First-principles data

formula  symmetry  system  method  remark  volume change per Mn atom relative to the pure host [Å3]
GaAs (gallium arsenide)  F-43m  ordered Mn-for-Ga substitution (1 per 8 Ga sites), cell formula Ga$_{7}$MnAs$_{8}$, SG F-43m, charge 0  r²SCAN  good to about 1 Å³  1.6